First-principles data

According to Stillinger-Weber (force field), CdHgTe2 (space group P3m1) (P3m1 order with 50% unlike pairs) has a ΔE relative to the P3m1 ordered structure (38% unlike pairs) of 0.000 meV atom⁻¹.
At the PET-OMat-S (machine-learned potential) level, ordered ZnS₀.₅Se₀.₅ (space group P3m1) (P3m1 ordered phase, 12% dissimilar pairs) shows a ΔE relative to the P3m1 ordered structure (38% unlike pairs) of -0.504 meV atom⁻¹.
According to PBE, MgZnO2 (space group P3m1) (P3m1 order with 12% unlike pairs) has a ΔE relative to the P3m1 ordered structure (38% unlike pairs) of 3.441 meV atom⁻¹.
At the rigid-ion Morse (force field) level, ordered Mg₀.₃₇₅Zn₀.₆₂₅O (space group P3m1) (P3m1 ordered phase, 25% dissimilar pairs) shows a ΔE relative to the P3m1 ordered structure (38% unlike pairs) of 0.119 meV atom⁻¹.
According to HSEsol, HfSSe (space group P-3m1) (P-3m1 ordered phase, 38% dissimilar pairs) (remark: doubtful: it includes the strain energy of another functional's geometry) has a ΔE relative to the P3m1 ordered structure (38% unlike pairs) of -2.141 meV atom⁻¹.
According to LDA, ordered Mg₀.₅Zn₀.₅Se (space group P3m1) (P3m1 ordered phase, 12% dissimilar pairs) has a ΔE relative to the P3m1 ordered structure (38% unlike pairs) of -4.057 meV atom⁻¹.
At the WC level, ordered Ga₀.₃₇₅Al₀.₆₂₅N (space group P3m1) (P3m1 ordered phase, 12% dissimilar pairs) (remark: doubtful: it includes the strain energy of another functional's geometry) shows a ΔE relative to the P3m1 ordered structure (38% unlike pairs) of -0.390 meV atom⁻¹.